Computed values

amorphous In-Ga-Zn oxide (In:Ga:Zn = 2:1:3), Zn atom (bonded to 4 O at 1.92 to 1.99 Å), defect-free, quenched sample 6; HSE06 on r²SCAN geometries (remark: such values missed their lab check; a learned potential made the glass); ⁶⁷Zn quadrupole coupling C_Q (eQV_zz/h): 11.8 MHz